First-principles data

According to r2SCAN, TaCuSr2O6 in C2/m, monoclinic has a density ρ of 7.03 g/cc, an energy relative to competing phases of 26 meV atom⁻¹ and a crystal binding energy relative to isolated atoms of 5.89 eV atom⁻¹.